compound & symmetry & case & method & remark & result \\
\hline
clean (10$\bar{1}$0)-oriented GaN surface & - & O atom (in C3H7O; bonded to C, and to Ga of the surface) of reacted iPrOH (split into C3H7O (on Ga) and H (on N)), coverage 1.01 × 10¹⁴ cm⁻² & r²SCAN ΔSCF on r²SCAN+rVV10 geometries & its lab check passed, but had no case like this; other products may be lower & core-level O 1s binding energy (from the vacuum level of the adsorbate-free surface, calibrated to one measured line) 535.26 eV \\
interstitial H in amorphous Sn-Zn oxide (Sn:Zn = 1:1) & - & charge +1, as a hydroxyl whose O is bonded to Zn at 1.99 Å, Zn at 2.07 Å, Sn at 2.24 Å, with the next O 2.31 Å from H & r2SCAN & a learned potential made the glass; this method's wavenumbers just missed their lab check & harmonic O-H stretch wavenumber 3613 cm-1; O-H bond length 0.974 Å; Bader charge of H 0.61 e \\
O2 adsorbed on β-Si3N4(10-10) with 4.5 NH2 and 4.5 NH per nm² & - & coverage 0.76 per nm², intact & r²SCAN+rVV10 & at best metastable, as a reacted form is lower in r2SCAN+rVV10 & shortest nonbonded distance from adsorbate O to surface H 2.48 Å; largest change in O-O bond length on adsorption 0.000 Å \\
rutile TiO$_{2}$ & P4$_{2}$/mnm, tetragonal & Ru substitutional on Ti, charge +1, spin 3/2, about D2h symmetry, nucleus: O with 1 Ru at 1.93 Å and 2 Ti at 2.00 to 2.02 Å, 1.93 Å from the atom with the most spin, mean of 4 alike & HSE06 & - & net p spin on the atom (in its PAW sphere) 0.118 electrons \\
amorphous Si$_{2}$N$_{2}$O with 1.7 NH$_{2}$/nm², 3.4 OH/nm² and 3.4 NH/nm², after uptake of 5.1 HF/nm² & - & surface area of 1.18 nm² per cell & r²SCAN+rVV10 & a rebuilt layer, which a real surface needn't reach; one patch of a glass that a learned potential made; the starting surface has a lower form & mean Bader charge (added H bonded to 1 N) 0.41 e; mean H-N bond length (added H bonded to 1 N) 1.015 Å \\
Al(111) clean surface & - & reaction Ti(NMe2)4 → Ti(NMe2)3* + NMe2* (dissociative adsorption), A = 1.10 nm² per surface cell & RPBE//r²SCAN+rVV10 & not checked against measurements & adsorption energy before reaction (negative if bound) 0.99 eV; reaction energy (from the separated reactants to the product) 1.21 eV \\
m-ZrO$_{2}$ & - & defect pair of a C substitutional on O and a Ga substitutional on Zr, charge +2, spin 1/2, on the O site with 3 Zr at a mean 2.09 Å, about C1 symmetry, nucleus: Ga with 1 C at 1.90 Å and 4 O at 1.93 to 2.04 Å, part of the defect, 1.9 Å from the atom with the most spin & HSE06 & the isotropic part lacks core polarization & isotropic ⁶⁹Ga hyperfine coupling a 307 MHz; axial ⁶⁹Ga hyperfine coupling b (A∥ = a + 2b) 15.1 MHz \\
rhombohedral Sb$_{2}$Te$_{3}$ & R$\bar{3}$m, rhombohedral & Ag in an interstitial position, optimal growth conditions for doping, Ag at -0.01 eV on a chemical-potential scale where the pure element is 0 & r²SCAN+rVV10 with HSE06 band edges & an unsure finite-size correction; a lower state may be missing; not checked against measurements & formation energy with Fermi level at valence band top (charge +1) 0.39 eV; formation energy with Fermi level in mid gap 0.60 eV \\
In-Ga-Zn oxide (amorphous, 2:3:1 metal atomic ratio) & - & O atom (bonded to 2 Ga and 1 Zn; 2.14 Å from the defect) at interstitial H (charge -1; as a hydroxyl; nearest metals Zn at 2.4 Å, Zn at 2.5 Å, In at 2.6 Å, Ga at 2.9 Å and Ga at 3.3 Å) & r2SCAN & such values missed their lab check; a learned potential made the glass; metals trap two of the electrons, and in HSE06 such forms are almost never as stable as charge +1; includes a lasting rearrangement of the glass & quadrupole coupling C_Q of ¹⁷O 4.98 MHz; field-gradient asymmetry η 0.22 \\
monoclinic HfO$_{2}$ & P2$_{1}$/c, monoclinic & defect pair of a W substitutional on Hf and H in an interstitial position, net spin moment: 0 μB for charge +3, 1 μB for charge +2 & HSE06 & the pair isn't bound at some charges & mass-weighted displacement ΔQ between the charge states (+3/+2) 1.57 amu^½ Å; largest displacement of an atom between the charge states (+3/+2) 0.12 Å \\
polar orthorhombic (Pca21) Hf0.5Zr0.5O2 with Ti on 12.5% of the cation sites & - & (111) film at -2% biaxial strain, one quasi-random Hf14Zr14Ti4O64 cell, uniform polarization reversal with the polar and spacer layers swapping roles & PBEsol & not checked against measurements & switching barrier 43.2 meV per formula unit; energy of the reversed state relative to the start, with the dopants left in place -0.7 meV per formula unit; spontaneous polarization (half the charge switched along c) 60.2 μC/cm² \\
water-induced Si–O bond scission in aqueous Si(GeH$_{3}$)$_{3}$-OH (a molecular model of SiGe) & - & associative mechanism, in pure water, 3 extra water molecules treated explicitly & r²SCAN-D4/SMD//B3LYP-D4 & this method missed its lab check & Gibbs energy barrier at 25 °C (largest rise from the reactants or any minimum reached first) 72.4 kJ/mol; log10 of the Eyring rate per bond in s⁻¹ (25 °C, in pure water) 0.1 \\